DFT results

RbAu3S2 in C2/m, -2.25% uniaxial strain along [010], other dimensions held by DFT (PBE) → electron effective mass 0.40 m_e
cubic ordered K$_{0.5}$Rb$_{0.5}$Au in Fm$\bar{3}$m, -2.4% biaxial strain in the (001) plane by MACE-MPA-0 (machine-learned potential) → lowest optical phonon at the zone centre (negative if imaginary) 23.56 cm⁻¹
Ba2HgFeS4 in P4/mmm, +1% biaxial strain in the (110) plane, other dimensions held by DFT (PBE) → magnetic moment 0.4 μB/atom
monoclinic In$_{2}$BAlN$_{4}$ in Pm by DFT (PBEsol) → hole mass (harmonic mean over directions) 0.440 m_e
rhombohedral Au$_{4}$Cd in R$\bar{3}$m by RPBE → formation energy 0.0 eV/atom
Mg4AlNbO8 in I-4 by MACE-MPA-0+D3(BJ) (machine-learned potential) → volume 13 Å³/atom
hexagonal CaAgAs in P$\bar{6}$2m, +0.8% biaxial strain in the (0001) plane by DFT (PBE) → strain normal to the (0001) plane -0.550 %
orthorhombic PdAuSn$_{8}$ in C222, +3% biaxial strain in the (100) plane by r2SCAN meta-GGA → lattice constant a 6.281 Å, lattice constant b 12.20 Å, lattice constant c 6.651 Å, density 8.168 g/cm³, mean distance to the nearest neighbour 2.833 Å, shortest distance from Pd to its first shell of neighbours 2.804 Å
tetragonal Cu$_{3}$Al$_{3}$N$_{2}$F$_{6}$ in P$\bar{4}$m2 by DFT-LDA (remark: doubtful: the gap is so narrow that the bands may be crossed or inverted) → computed band gap 0.0 eV
In2SnO5 in Pnma by SevenNet-l3i5 (machine-learned potential) → formation energy -1.5 eV/atom
rhombohedral FeMg$_{3}$S$_{8}$ in R$\bar{3}$ by DFT (PBEsol) → lattice constant a 8.275 Å, lattice constant c 10.20 Å, density 3.172 g/cm³, mean distance to the nearest neighbour 2.231 Å, shortest distance from Fe to its first shell of neighbours 2.294 Å, longest distance from Fe to its first shell of neighbours 2.294 Å
cubic strontium tin oxide, at 2.5 GPa by GW (G₀W₀@PBE) → computed band gap 3.1 eV [expt.: SrSnO3 (orthorhombic perovskite, Pnma) at ambient pressure: band gap 4.27 eV (indirect)]